Simulation summary

With ωB97M-V//ωB97X-D3(BJ), we obtain for gaseous AsH2(NH2) (name: aminoarsine) a N 2p character of the vertically ionized orbital of 66 %, an As 4p character of the vertically ionized orbital of 18 %, a H 1s character of the vertically ionized orbital of 10 % and a r_rms of the orbital vacated on vertical ionisation of 1.6 Å.

With ωB97M-V//ωB97X-D3(BJ), we obtain for Cl atom loss from gaseous IrCl(CO)3 to form Ir(CO)3 (remark: not checked against measurements) a 0 K bond dissociation energy of 4.04 eV.

Calculations on gaseous SiH(OH)2 (name: hydridodihydroxosilicon) with PBE0-D3(BJ)//ωB97X-D3(BJ) (remark: not checked against measurements) yield a vertical ionization energy of 8.22 eV, an adiabatic ionization potential of 6.94 eV, an EA_v of 0.34 eV, an adiabatic electron affinity of 1.00 eV and a vertical detachment energy of the anion of 1.73 eV.

Calculations on the reaction H* + H* → H2(g) (recombinative desorption; both atoms leave one Ge atom) with both atoms from the first of two neighbouring top atoms that aren't dimerised (GeH-H and GeH-H) on hydrogen-terminated Ge(001)-2×1 surface, in-plane strain −3.0% (positive = tensile) (2.41 nm² cell) with ωB97M-V//r²SCAN+rVV10 with a CCSD(T) cluster correction (remark: r2SCAN+rVV10 missed its lab check on barriers) yield a forward activation energy of 1.83 eV and a backward barrier from the adsorbed products of 0.58 eV.

With DFT-PBEsol, we obtain for hexagonal tantalum nitride (P-6m2, no. 187) (WC-type structure, under a constant hydrostatic pressure of 4 GPa, in tension along [2-1-10], other stresses relaxed, stress and strain counted from the hydrostatic state) (remark: not checked against measurements) an ideal tensile strength σ_ideal at the first Cauchy stress maximum of 66.6 GPa and an engineering strain at the peak of the tensile stress–strain curve of 22.5 %.

Calculations on the gas-phase dissociative electron attachment e⁻ + SiH3(dmp) → SiH3 + dmp⁻ (dmp: 3-dimethylaminopropyl) with r²SCAN-D4//ωB97X-D3(BJ) (remark: not checked against measurements) yield a minimum energy thermochemically required for the reaction at 0 K of 3.44 eV.

Calculations on a polar o-phase (Pca21) ZrO2 (101) film with 8 layers of metal ions and vacuum on both sides (polar axis c, with 1 × (F⁻ added on the positive face and O replaced by F on the negative face) per 37 Å² cell) with r²SCAN+rVV10 (remark: not checked against measurements) yield an average M–F_2c bond length on the positive polar face of 2.25 Å, a mean net Bader charge of F coordinated to 2 metal atoms at the positive polar face of -0.78 e, an average M–O_2c bond length on the positive polar face of 2.03 Å, a mean net Bader charge of O coordinated to 2 metal atoms at the positive polar face of -1.27 e, an average M–O_3c bond length on the positive polar face of 2.17 Å and a mean net Bader charge of O coordinated to 3 metal atoms at the positive polar face of -1.32 e.

With scalar-relativistic Hartree-Fock, we obtain for an isolated pair of neutral Se and Sn atoms (lowest electronic state found, relative to the separate atoms) (remark: not checked against measurements) an interatomic potential energy U(r) at r = 1.3 Å of 53.52 eV, an interatomic potential energy U(r) at r = 1.4 Å of 35.04 eV, an interatomic potential energy U(r) at r = 1.5 Å of 22.43 eV, an interatomic potential energy U(r) at r = 1.6 Å of 13.75 eV, an interatomic potential energy U(r) at r = 1.8 Å of 3.721 eV and an interatomic potential energy U(r) at r = 2 Å of -0.642 eV.